First-principles data

At the r²SCAN+rVV10 level, a (201)-oriented surface of monoclinic InSnF3 in Cm shows a γ_surf of 0.28 J m-2.
At the r²SCAN level, a (010)-oriented surface of orthorhombic Ru3Al2Si in Cmmm shows a γ_surf of 2.44 J m-2.
According to r²SCAN+rVV10, the (100) surface of AuInI4 in P21/m (remark: perhaps lowered by a distortion) has a γ_surf of 0.16 J m-2.
At the r²SCAN level, a (115)-oriented surface of orthorhombic Sm2FeGe4 in Amm2 shows a γ_surf of 1.12 J m-2.
According to r²SCAN+U, the (0001) surface of MnSb2O6 in P-31m has a γ_surf of 0.70 J m-2.
According to r²SCAN, a (20-21)-oriented surface of hexagonal Al3BC in P63/mmc (remark: may be polar) has a γ_surf of 1.98 J m-2.
At the r²SCAN level, the (211) surface of Fe2VSi in Fm-3m shows a γ_surf of 2.72 J m-2.
At the r²SCAN level, a (101)-oriented surface of monoclinic MnPd3O8 in P2/m shows a γ_surf of 1.08 J m-2.
At the r²SCAN+rVV10 level, a (001)-oriented surface of monoclinic Tl2ThTe3 in C2/m shows a γ_surf of 0.30 J m-2.
According to r²SCAN, the (211) surface of IrSi in Pm-3m (remark: perhaps lowered by a distortion) has a γ_surf of 0.14 J m-2.
At the r²SCAN+rVV10 level, a (012)-oriented surface of monoclinic C6H5OF in P21 shows a γ_surf of 0.16 J m-2.
According to r²SCAN, a (001)-oriented surface of tetragonal ThRu2Si2 in I4/mmm has a γ_surf of 1.65 J m-2.
According to r²SCAN, a (10-14)-oriented surface of rhombohedral Mn4Co5Ga in R-3m has a γ_surf of 2.46 J m-2.
According to r²SCAN, a (01-12)-oriented surface of rhombohedral Mn6Co6Ga3Ge in R-3m has a γ_surf of 1.92 J m-2.
At the r²SCAN level, a (101)-oriented surface of tetragonal Ir3Si in I4/mcm shows a γ_surf of 2.46 J m-2.
According to r²SCAN, a (111)-oriented surface of perovskite MnTiO3 has a γ_surf of 1.24 J m-2.
According to r²SCAN, the (11-2) surface of Co3ZnB2 in C2/m has a γ_surf of 2.24 J m-2.
At the r²SCAN+rVV10 level, the (30-4) surface of Cd5OS4 in P21 shows a γ_surf of 0.60 J m-2.
According to r²SCAN, a (112)-oriented surface of tetragonal BaAl3Si in I4mm has a γ_surf of 0.66 J m-2.
At the r²SCAN level, a (101)-oriented surface of orthorhombic Pr2Ni3Ge5 in Ibam (no spin) shows a γ_surf of 1.12 J m-2.
According to r²SCAN, a (111)-oriented surface of L12 Co3Pt has a γ_surf of 2.06 J m-2.
At the r²SCAN level, a (111)-oriented surface of orthorhombic Na3BeAlSi2O8 in P21212 (remark: may be polar) shows a γ_surf of 1.13 J m-2.
According to r²SCAN, a (20-1)-oriented surface of monoclinic AlTeI in P21/c has a γ_surf of 0.09 J m-2.
According to r²SCAN, a (001)-oriented surface of tetragonal LaRhPdGe2 in P4/nmm has a γ_surf of 1.44 J m-2.
At the r²SCAN+U level, a (111)-oriented surface of alpha-PbO2-type MnF2 shows a γ_surf of 0.59 J m-2.
According to r²SCAN, the (001) surface of FeCoB in Fmmm has a γ_surf of 3.16 J m-2.
According to r²SCAN, a (110)-oriented surface of monoclinic AgMgGaTe3 in Cc has a γ_surf of 0.36 J m-2.
According to r²SCAN, a (10-14)-oriented surface of rhombohedral MgScAlO4 in R3m (remark: may be polar) has a γ_surf of 1.66 J m-2.
According to r²SCAN, a (10-10)-oriented surface of hexagonal Co6Si2B in P-62m has a γ_surf of 2.16 J m-2.
According to r²SCAN, a (010)-oriented surface of monoclinic Ti3SnO8 in P2 has a γ_surf of 1.33 J m-2.
According to r²SCAN, a (111)-oriented surface of cubic MgCuP in F-43m (remark: may be polar) has a γ_surf of 0.87 J m-2.
At the r²SCAN level, a (201)-oriented surface of monoclinic Zn2Ge2AsP3 in C2 shows a γ_surf of 0.89 J m-2.